- ordered MgGe0.5Si0.5O3 (space group R3): PBE0@PBE computed lowest direct bandgap 7.563 eV
- ordered W0.25Mo0.75Se2 (space group Pmm2): DFT-HSE06 computed lowest direct bandgap 1.629 eV
- ordered MgBr1.5I0.5 (space group P3m1), uniaxial [11-20] strain of +1.5%: PBE+D3(BJ) computed lowest direct bandgap 2.987 eV
- LaLuTa2S8 (space group Cm): HSE06+D3(BJ) computed lowest direct bandgap 1.452 eV
- Cu2YGaS4 (space group I-4): r2SCAN+rVV10 computed lowest direct bandgap 1.665 eV
- ordered Cd0.75Zn0.25Se (space group P-43m), same cell size and shape as Cd3ZnS4: DFT-PBE computed lowest direct bandgap 0.922 eV
- Ca2Ga2O5 (space group Ima2): HSE06+D3(BJ)-ATM computed lowest direct bandgap 3.747 eV
- ordered Sn0.25Si0.25Ge0.5O2 (space group P-1): HSE06@PBE computed lowest direct bandgap 3.776 eV